| compound | space group | theory | remark | alloy formation enthalpy from the Fm-3m parent compounds SmN and LaN [meV atom⁻¹] |
|---|---|---|---|---|
| cubic LaSm3N4 | #221 | DFT-r2SCAN | doubtful: the cell and its end members may not have kept one structure | -76.95 |